[PBE] yttrium lutetium aluminum nitride (YLu₂AlN₄) in R3m (remark: doubtful: the gap is so narrow that the bands may be inverted): hole effective mass (harmonic mean over directions) = 0.373 m_0
[PBE+D3(BJ)] gallium sulfide (GaS) in R3m, uniaxially strained by +2.4% along [0001]: hole effective mass (harmonic mean over directions) = 0.462 m_0, E_strained − E_unstrained = 0.906 meV atom⁻¹, uniaxial normal stress (compression negative) = 0.740 GPa